clausthalite (lead selenide) by LDA => v$_{L}$ (polycrystal) 3.436 km/s, aggregate shear-wave velocity V$_{S}$ 1.942 km/s, θ$_{D}$ from the mean sound velocity 213.2 K; vs measured: longitudinal speed of sound 3220 m/s (NaCl type), transverse speed of sound 1750 m/s (300 K, ultrasonic pulse-echo), Debye temperature 138 K (200 K, calorimetric)
orthorhombic CuBSeS [I2$_{1}$2$_{1}$2$_{1}$], 1:1 superlattice by PBEsol => v$_{L}$ (polycrystal) 6.094 km/s, aggregate shear-wave velocity V$_{S}$ 3.350 km/s, θ$_{D}$ from the mean sound velocity 449.7 K
zinc-blende ScN [F-43m] by SevenNet-0 (machine-learned potential) => v$_{L}$ (polycrystal) 8.053 km/s, aggregate shear-wave velocity V$_{S}$ 3.868 km/s, θ$_{D}$ from the mean sound velocity 528.7 K; vs measured: ScN (Fm-3m): Debye temperature 721 K
cubic TaFe$_{4}$Zn [F$\bar{4}$3m] by LDA => v$_{L}$ (polycrystal) 5.842 km/s, aggregate shear-wave velocity V$_{S}$ 3.076 km/s, θ$_{D}$ from the mean sound velocity 451.8 K
cubic PdGa [Pm$\bar{3}$m] by PET-OMat-S (machine-learned potential) => v$_{L}$ (polycrystal) 4.142 km/s, aggregate shear-wave velocity V$_{S}$ 1.691 km/s, θ$_{D}$ from the mean sound velocity 230.4 K
orthorhombic ScTiAu$_{2}$ [Pmm2], 3:3 superlattice by PBEsol => v$_{L}$ (polycrystal) 3.947 km/s, aggregate shear-wave velocity V$_{S}$ 1.806 km/s, θ$_{D}$ from the mean sound velocity 232.9 K